At the r²SCAN level, CuHgPO₄ (C2/m, monoclinic) shows an electrons per atom (filled shells, O 2p) of 5.1 and a band centre from the valence band top (filled shells, O 2p) of -3.44 eV. According to r²SCAN, SrCo2P4 (I4/mmm) has an electrons per atom (filled shells, Co 3d) of 8.0, a band centre from the Fermi level (filled shells, Co 3d) of -2.30 eV, an electrons per atom (filled shells, P 3p) of 3.7 and a band centre from the Fermi level (filled shells, P 3p) of -4.72 eV.